compound & symmetry & system & functional & remark & result & experimental value \\
\hline
AgTaSe3 & Cmcm & - & PET-OMAD-S (machine-learned potential) & - & B_0 79 GPa & - \\
tantalum iron phosphide (Ta4FeP) & P4/mcc & - & AM05 & - & density of states within about 0.4 eV of the Fermi energy 0.838 states/eV per atom & - \\
dihafnium silicide & P-62m & - & HSE06 & - & heat of formation -0.73 eV atom⁻¹ & Hf2Si (I4/mcm): formation enthalpy -190 kJ/mol (298 K) \\
magnesium cadmium zinc sulfide (Mg2Cd3ZnS6) & P3m1 & Ag_Cd (site 1 of 3), 1 out of 12 & r2SCAN+rVV10 & doubtful: the moment doesn't fit the electron count, so bands are partly filled on this k-mesh & theoretical largest spacing between adjacent energy levels near the Fermi level 1.861 eV; theoretical ε(lowest unoccupied) − ε(highest occupied) 0.000 eV & - \\
chromium disulfide & R3m & 2D form, layer count 2 & HISS & - & electron effective mass 0.50 m_0 & - \\
Sc2ZrN3 & P-3m1 & (10-10) surface, 11.0 Å film & r2SCAN & - & γ_surf 2.84 J m⁻² & - \\
Cd2ZnSSe2 & P3m1 & (11-20) slab, 10.3 Å thick film & r2SCAN+D4 & - & theoretical bandgap 1.96 eV & - \\
intermetallic CaCu9Cd2 & P4/mbm & - & r2SCAN+SOC & - & density of states within about 0.4 eV of the Fermi energy 0.339 states/eV per atom & - \\
scandium indium gallium nitride (Sc3In2Ga2N7) & R3m & Si_N (site 3 of 7), 14.3% Si doping & r2SCAN+D3(BJ) & doubtful & net μ_spin per cell 0.234 μB; largest atomic spin magnetic moment 0.049 μB & - \\
mercury zinc selenide (HgZnSe2) & P1 & V_Se^{×} (site 3 of 4), relative to the pure elements, supercell of 32 atoms & LDA & doubtful: it includes the strain energy of another functional's geometry & formation energy 2.16 eV & - \\
Co4NiCu & P-6 & neutral Co-on-Ni antisite, 36-atom cell, from the pure elements & r2SCAN & - & formation energy -0.05 eV & - \\
perovskite YRuO3 & - & (001) slab, 7.7 Å thick film & HSEsol & - & largest atomic spin magnetic moment 1.815 μB & - \\
intermetallic Ba2Ga3Sn & Pmm2 & V_Ba^{×} (next to 10 Ga and 2 Sn), cell size N_atoms = 24 & r2SCAN & - & density of states within about 0.4 eV of the Fermi energy 0.395 states/eV per atom & - \\
barium magnesium fluoride (Ba2MgF6) & P-3m1 & (10-10) slab, 9.9 Å thick film & HSE06 & - & IP 7.29 eV & - \\
lanthanum bismuth telluride (La3Bi2Te) & P-3m1 & (11-20) slab, 4.6 Å thick film & r2SCAN+rVV10 & - & density of states within about 0.2 eV of the Fermi energy 0.541 states/eV per atom & - \\
thallium indium sulfide (Tl5InS4) & C2/m & 2D form, number of layers: 1 & r2SCAN+rVV10 & - & theoretical lowest direct band-gap energy E_dir 1.485 eV & - \\
intermetallic ZrCu2Ga & P6_3/mmc & - & PET-OMat-S (machine-learned potential) & - & average volume per atom 15.5 Å^3/atom & - \\
IrSiTe & P2_1/c & (001) slab, 8.7 Å thick film & HSE06 & doubtful: it includes the strain energy of another functional's geometry & γ_surf 1.20 J m⁻² & - \\
Cd3Hg3SeTe5 & Cm & - & Stillinger-Weber (force field) & - & B_0 44 GPa & - \\
ScCrO4 & Cmcm & Mo substituting for Cr, 1 in 6 & HSE06 & - & net μ_spin per cell 6 μB; largest atomic spin magnetic moment 1.466 μB & - \\
niobium iridium boride (NbIrB3) & Cmcm & (001) slab, 7.9 Å thick film & PBEsol & - & density of states within about 0.2 eV of the Fermi energy 0.319 states/eV per atom & - \\
ScCu4P2 & R-3m & (11-20) surface, 9.8 Å film & MGGAC & - & density of states within about 0.2 eV of the Fermi energy 0.269 states/eV per atom & - \\
molybdenum tungsten aluminum oxide (MoW2Al3O12) & C2/m & - & SCAN & doubtful: it includes the strain energy of another functional's geometry & heat of formation -2.70 eV atom⁻¹ & - \\
lanthanum yttrium phosphide (LaY5P6) & C2/m & - & r2SCAN & - & density of states within about 0.4 eV of the Fermi energy 0.083 states/eV per atom & - \\
Ti2Nb3N5 & I4/mmm & - & SevenNet-0 (machine-learned potential) & - & average volume per atom 10.5 Å^3/atom & - \\
hafnium zirconium nitride (HfZr6N7) & C2/m & O_i^{×}, relative to the pure elements, supercell of 28 atoms & r2SCAN+D3(BJ) & - & formation energy -0.71 eV & - \\
lead iron niobium oxide (Pb2FeNbO6) & Amm2 & V_Pb^{×}, relative to the pure elements, supercell of 30 atoms & r2SCAN-L & not the ground state; doubtful: it includes the strain energy of another functional's geometry & formation energy 2.16 eV & - \\
intermetallic SrCa3Cu4 & P3m1 & (11-20) slab, 10.4 Å thick film & PBEsol & - & γ_surf 0.81 J m⁻² & - \\
Sr5Bi3O & Fmmm & neutral Sr vacancy (site 3 of 3), 36-atom cell & PBEsol & - & density of states within about 0.4 eV of the Fermi energy 0.236 states/eV per atom & - \\
AgCuAl2Se4 & I-42m & (100) surface, 11.2 Å film & HISS+SOC & - & electron affinity (EA) 4.79 eV & - \\
intermetallic RuCu2Al6 & P-3m1 & - & HSE06 & doubtful: it includes the strain energy of another functional's geometry & heat of formation -0.25 eV atom⁻¹ & - \\
full-Heusler TiNi2Sn & - & - & r2SCAN & - & density of states within about 0.4 eV of the Fermi energy 0.614 states/eV per atom & - \\